Computed values

Ba on Si's site in HfSiO4 in I41/amd was studied in hybrid DFT (HSE06), where its dNN(Ba–O) at q = +3 equals 2.34 Å, its Ba dopant offset from the lattice site at q = +3 equals 0.92 Å, its dNN(Ba–O) at q = +1 equals 2.29 Å, its Ba dopant offset from the lattice site at q = +1 equals 0.81 Å, its dNN(Ba–O) at q = 0 equals 2.26 Å and its Ba dopant offset from the lattice site at q = 0 equals 0.86 Å.